First-principles data

With DFT-r2SCAN, we obtain for C on O's site next to interstitial H in monoclinic ZrO2 (space group P21/c) (charge -1, on the O site with 4 Zr at 2.15 to 2.27 Å) (remark: such values missed their lab check, which had only other elements) an initial-state Zr 3d binding-energy shift from the perfect crystal (one atom 2.1 Å from the defect's centre) of -0.71 eV, an initial-state Zr 3d binding-energy shift from the perfect crystal (one atom 2.2 Å from the defect's centre, the lower in value of 2 sorts there) of -0.64 eV, an initial-state Zr 3d binding-energy shift from the perfect crystal (one atom 2.2 Å from the defect's centre, the higher in value of 2 sorts there) of -0.48 eV, an initial-state Zr 3d binding-energy shift from the perfect crystal (one atom 2.8 Å from the defect's centre) of -0.42 eV and an initial-state Zr 3d binding-energy shift from the perfect crystal (one atom 3.3 Å from the defect's centre) of -0.16 eV.
With LAK on r²SCAN geometries, we obtain for an O atom (bonded to 2 In and 2 Ga; to 1 In, 2 Ga and 1 Zn without the defect; 3.91 Å from the defect) at interstitial H (charge +1; as a hydroxyl; nearest metals In at 2.3 Å, Zn at 2.4 Å, Zn at 2.4 Å, Ga at 2.7 Å and In at 2.8 Å) in a-InGaZnO4 obtained at a quenching rate of 3 K ps⁻¹ (remark: such values missed their lab check; a learned potential made the glass; includes a lasting rearrangement of the glass) a quadrupole coupling C_Q of ¹⁷O of -4.46 MHz.
Calculations on the reaction SiH2Cl* + H* → SiH2* + HCl(g) (elimination from an adsorbed fragment; the group's Cl leaves with the other site's H, and its Si atom bonds to that site) at two neighbouring atoms of a step's edge (C-SiH2Cl and C-H) on otherwise H-terminated 4H-SiC(0001) with bilayer steps (2.62 nm² supercell) with ωB97M-V//r²SCAN+rVV10 (remark: not checked against measurements; the reference surface relaxed to a lower form) yield a reaction energy (to the separated products) of 3.38 eV, a reaction energy (to the adsorbed products, before desorption) of 3.16 eV and a desorption energy of the gaseous product of 0.23 eV.
Calculations on one NH3 molecule in hydrogenated amorphous silicon carbide (SiC:H) with 42% H (modelled as Si40C44H60) (at one cell's lowest site, centred 2.28 Å from the nearest atom of the undisturbed glass, closest contact H to H 1.97 Å, at rest) with r²SCAN+rVV10 (remark: the glass is a bond-switching model) yield a harmonic wavenumber of the guest with the glass held still (highest mode) of 3560 cm-1, a harmonic wavenumber of the guest with the glass held still (2nd highest mode) of 3510 cm-1, a harmonic wavenumber of the guest with the glass held still (3rd highest mode) of 3400 cm-1, a harmonic wavenumber of the guest with the glass held still (4th highest mode) of 1630 cm-1, a harmonic wavenumber of the guest with the glass held still (5th highest mode) of 1630 cm-1 and a harmonic wavenumber of the guest with the glass held still (6th highest mode) of 1120 cm-1.
Calculations on a Ge atom (bonded to 3 Si at 2.42 to 2.69 Å and 1 Ge at 2.48 Å; 2.0 Å from the defect's centre; 6.2 Å into the Si0.75Ge0.25 from the interface) at a Si vacancy (charge -1; spin moment 1 μB; 4.5 Å into the Si0.75Ge0.25 from the interface) in a stack of SiO2 on Si0.75Ge0.25(110) strained to Si with PBEsol ΔSCF on HSE06 geometries (remark: atoms' shifts narrowly missed their lab check; one small model of the interface; the mean of any spin-split line) yield a core-level Ge 2p binding-energy shift (relative to the same atom without the defect) of -0.27 eV.
Calculations on the reaction O-H* + Ru(EtCp)2 → O-Ru(EtCp)* + EtCpH (Ru(EtCp)2 = bis(ethylcyclopentadienyl)ruthenium) on amorphous Al2O3 with 7.2×10¹⁴ OH/cm² (surface cell area 1.11 nm²) with r²SCAN+rVV10 (remark: one patch of a glass that a learned potential made; the slab has a lower form) yield a zero-point correction to the transition-state energy (relative to the separated reactants) of 0.01 eV.
Calculations on tricarbonyl(cycloheptatriene)molybdenum adsorbed on methylated amorphous SiO2 (a model of SiOCH), with 2.8 Si-CH3 and 1.4 OH per nm² (1.45 nm² cell) with ωB97M-V//r²SCAN+rVV10 (remark: not checked against measurements; one patch of a glass that a learned potential made; the slab may have a lower form) yield a molecular adsorption energy (negative if bound) of -0.85 eV.
With PBE0-D3(BJ), we obtain for the gas-phase reaction CrO2Br2 → CrO2Br + Br a Cr-Br distance to the leaving ligand in the reactant of 2.249 Å, a total Wiberg-Mayer bond order to the leaving ligand of 0.90, a relaxed force constant of the bond that breaks of 237 N/m, a Bader charge on the leaving ligand in the reactant of -0.35 e and an electronic dissociation energy to unrelaxed fragments of 266 kJ/mol.
With RPBE//rev-vdW-DF2, we obtain for the dissociation of SiI2OC(CH3)(CHC(CH3)(O))* into acac* and SiI2* on Ru/Si-terminated RuSi(110) (CsCl structure) (acac: acetylacetonate) (remark: not checked against measurements) a reaction energy (each species adsorbed separately) of 0.86 eV.
Calculations on an In atom (bonded to 5 O; 3.31 Å from the defect) at an O vacancy (charge +2; the missing O was bonded to 3 In and 1 Ga; nearest metals Ga at 2.1 Å, In at 2.4 Å, In at 2.6 Å, Ga at 3.2 Å and In at 3.3 Å) in amorphous In-Ga oxide (In:Ga = 2:1) with LAK on r²SCAN geometries (remark: such values missed their lab check, which had only other elements; a learned potential made the glass) yield a quadrupole coupling C_Q of ¹¹⁵In of -293 MHz.
Calculations on a Co atom occupying a Hf lattice site in baddeleyite-type HfO2 with DFT-r2SCAN yield a Bader charge of the Co atom (defect charge +1) of 1.75 e, a Bader charge of the Co atom (defect charge -1) of 1.68 e, a Bader charge of the Co atom (defect charge -2) of 1.40 e and a Bader charge of the Co atom (defect charge -3) of 0.94 e.
With HSE06 on r²SCAN geometries, we obtain for an O atom (bonded to 1 In, 2 Ga and 1 Zn; 3.85 Å from the defect) at interstitial H (charge +1; as a hydroxyl; nearest metals Zn at 2.5 Å, Zn at 2.6 Å, Ga at 2.7 Å, In at 2.7 Å and In at 2.9 Å) in amorphous In-Ga-Zn oxide (In:Ga:Zn = 2:2:1) (remark: such values missed their lab check; a learned potential made the glass) a quadrupole coupling C_Q of ¹⁷O of 1.29 MHz.
With RPBE + a Boltzmann size-effect model, we obtain for CrB-type YSi (no grain boundaries, completely diffuse surface scattering, orientation average) (remark: not checked against measurements; its bulk resistivity comes from a calculation that missed its lab check) a square-wire resistivity at 295 K (5 nm wide) of 117 μΩ cm, a square-wire resistivity at 295 K (10 nm wide) of 78.7 μΩ cm, a square-wire resistivity at 295 K (20 nm wide) of 59.7 μΩ cm and a square-wire resistivity at 295 K (50 nm wide) of 48.9 μΩ cm.
Calculations on a Si vacancy near the interface of HfO2/SiO2 on Si0.75Ge0.25(001) strained to Si (7.3 Å into the Si0.75Ge0.25 from interface 1, the upper (001) face of Si0.75Ge0.25 against SiO2, at a site bonded to 2 Ge + 2 Si) with DFT-HSE06 (remark: one site in one model; one charge is only metastable; a nearby site is lower; a lower state of another sort isn't counted; not converged with the cell's size; this method missed its lab check) yield a vertical level above valence band of Si0.75Ge0.25 (charge +2 to +1) of -0.16 eV, a relaxation energy after the vertical transition (charge +2 to +1) of 0.17 eV and a mass-weighted displacement ΔQ between the charge states (+2/+1) of 2.6 amu^½ Å.
With harmonic transition-state theory on rev-vdW-DF2, we obtain for the reaction CH3CCH* → CH3CC* + H* on Mo/N-terminated β-Mo2N(001) (remark: this method missed its lab check on barriers) a log10 of the forward rate constant in s⁻¹ (200 °C) of 10.1, a log10 of the forward rate constant in s⁻¹ (300 °C) of 10.8, a log10 of the forward rate constant in s⁻¹ (400 °C) of 11.3, a log10 of the backward rate constant in s⁻¹ (300 °C, per site at unit coverages) of 8.0 and a log10 of the reaction probability per collision from the gas (300 °C) of 0.0.
With scalar-relativistic ωB97M-V, we obtain for a two-atom system of uncharged Na and W in free space (state: lowest found, energy reference: free atoms) (remark: not checked against measurements; lacks spin-orbit coupling, which matters here) an interaction energy (2.6 Å apart) of -1.077 eV.
Calculations on MoI4* → MoI3* + I* on the Mo/Si-terminated (110) surface of tetragonal MoSi2 with RPBE//rev-vdW-DF2 (remark: this method puts whole depositions too far uphill) yield a reaction energy (each species adsorbed separately) of 0.15 eV.
Calculations on an O atom (bonded to 2 In and 1 Ga; 3.98 Å from the defect) at an O vacancy holding two H (charge +2; as one H on metal and a hydroxyl; the missing O was bonded to 1 In and 3 Zn; nearest metals Zn at 2.0 Å, Zn at 2.0 Å, In at 2.1 Å, Zn at 2.4 Å and Zn at 3.6 Å) in amorphous 1:1:2 indium-gallium-zinc oxide with DFT-r2SCAN (remark: not checked against measurements; a learned potential made the glass; without the cell's charged background, about 0.2 eV higher per unit of positive charge; with the core hole its sign may differ) yield an initial-state O 1s binding-energy shift (relative to its element's mean in the defect-free film) of -0.16 eV and an initial-state O 1s binding-energy shift (relative to the same atom without the defect) of 0.10 eV.
With DFT-r2SCAN, we obtain for a Ga atom (bonded to 4 O; 2.77 Å from the defect) at an O vacancy (charge +2; the missing O was bonded to 1 In and 2 Ga; nearest metals In at 2.2 Å, Ga at 2.7 Å, Ga at 2.8 Å, In at 3.3 Å and Ga at 3.5 Å) in amorphous In-Ga-Zn oxide (In:Ga:Zn = 1:4:1) (remark: such values missed their lab check; a learned potential made the glass) a quadrupole coupling C_Q of ⁷¹Ga of 43.3 MHz and a field-gradient asymmetry η of 0.63.
Calculations on a free-standing (010)-cut slab of Pbca TiO2 (brookite) containing 8 layers of metal atoms (indices based on a 9.2 × 5.4 × 5.1 Å unit cell, bare surfaces) with r²SCAN+rVV10 (remark: not checked against measurements) yield a surface energy (mean of both faces) of 1.28 J/m2 and a magnitude of the difference between its faces' vacuum levels of 0.01 eV.
With dielectric-dependent range-separated hybrid r²SCAN, we obtain for substitutional Cu on the N site (Cu_N) in freestanding monolayer h-BN (remark: the conduction band edge is a weakly bound state; such values missed their lab check) a transition level below conduction band (+2/+1) of 7.23 eV, a transition level below conduction band (+1/0) of 4.87 eV and a transition level below conduction band (0/-1) of 1.46 eV.
Calculations on a suspended (110)-oriented film, 0.34 nm in thickness, of AlPt (space group P213) (6 atomic planes, both surfaces truncated at the Al plane 0.65 Å above the next Al/Pt plane) with RPBE on rescaled r²SCAN geometries yield a density of states at the Fermi level of 0.506 states/(eV atom).
With DFT-r2SCAN, we obtain for a Ga atom (neighbours O at 1.83, 1.87, 1.99 and 2.12 Å; H at 1.65 Å; nearest metal Zn at 2.72 Å; 1.65 Å from the defect) at interstitial H (charge -1; as H on metal; nearest metals Ga at 1.7 Å, In at 2.1 Å, In at 2.4 Å, Zn at 2.8 Å and In at 3.0 Å) in amorphous 1:2:1 indium-gallium-zinc oxide (remark: such values missed their lab check; a learned potential made the glass; usually not the lowest form at this charge; includes a lasting rearrangement of the glass) a quadrupole coupling C_Q of ⁷¹Ga of -26.8 MHz and a field-gradient asymmetry η of 0.36.
Calculations on the gas-phase pre-insertion complex of TaBr5 and SiCl2 leading to Ta(SiBrCl2)Br4 (singlet spin state) with ωB97M-V//ωB97X-D3(BJ) (remark: not checked against measurements) yield an enthalpy at 298 K relative to the separated reactants of -63.1 kJ/mol.
Calculations on an O atom (bonded to 4 In; 3.16 Å from the defect) at an O vacancy holding one H (charge +1; as H on metal; the missing O was bonded to 3 In and 1 Zn; nearest metals In at 2.0 Å, In at 2.2 Å, Zn at 2.2 Å, In at 2.7 Å and In at 3.5 Å) in amorphous 5:1:3 indium-gallium-zinc oxide with HSE06 on r²SCAN geometries (remark: such values missed their lab check; a learned potential made the glass; the sign means little, as η is near 1) yield a quadrupole coupling C_Q of ¹⁷O of -1.29 MHz.
Calculations on Pd adatom on free-standing O-doped 1H-WSe2 monolayer (one upper-face Se replaced by O) (adsorption minimum, atom coming from beneath the sheet) with r²SCAN+rVV10 (remark: this method missed its lab check) yield a height above the sheet's mid-plane of -2.96 Å.
With r²SCAN with HSE06 band edges, we obtain for W at an interstitial site in anosovite-type Ta3N5 (remark: a lower state may be missing; spin-orbit coupling matters here, and is left out; less sure for a partly filled d or f shell; an unsure finite-size correction) a transition level above valence band (+6/+4) of 1.18 eV and a transition level below conduction band (+6/+4) of 1.10 eV.
With DFT-PBEsol, we obtain for perovskite PbTiO3 ((001) film at 0% biaxial strain, space group Amm2, pseudocubic axes a ≤ b) (remark: the same calculation in r2SCAN+rVV10 missed its lab check; the cell is polar, so this may be a frozen ferroelectric's response; r2SCAN+rVV10 missed a lab check of how strain shifts anatase's soft mode) a soft-mode frequency along a of 40 cm-1, a soft-mode frequency along b of 40 cm-1, a soft-mode frequency along c of 56 cm-1, a soft-mode share of the ionic permittivity along a of 0.90, a soft-mode share of the ionic permittivity along b of 0.90 and a soft-mode share of the ionic permittivity along c of 0.85.
With B2GP-PLYP-D3(BJ)//ωB97X-D3(BJ), we obtain for the gas-phase dissociative electron attachment e⁻ + GaClBr → GaBr + Cl⁻ (remark: not checked against measurements) a thermochemical threshold energy at 0 K of -1.44 eV.
Calculations on the gas-phase ion-pair dissociation e⁻ + AsH(OH) → As(OH)⁺ + H⁻ + e⁻ with B2GP-PLYP-D3(BJ)//ωB97X-D3(BJ) (remark: not checked against measurements) yield a thermochemical threshold energy at 0 K of 10.59 eV.
Calculations on the process Ti(NH3)F4(a) → Ti(NH2)(HF)F3(a) at the N/Ti-terminated TiN(100) surface with r²SCAN+rVV10//rev-vdW-DF2 (remark: the same calculation in rev-vdW-DF2 missed its lab check) yield an activation barrier from the adsorbed reactant of 1.56 eV.
With RPBE//rev-vdW-DF2, we obtain for the bond scission of adsorbed CH2NHC that gives CHNHC* and H* on iridium (111) (remark: not checked against measurements) a reaction energy (each species adsorbed separately) of 0.05 eV.